Calculated properties

ordered Cd0.25Hg0.25Zn0.5S (space group P3m1) by PBE (remark: without LO-TO splitting) → top optical phonon 317 cm-1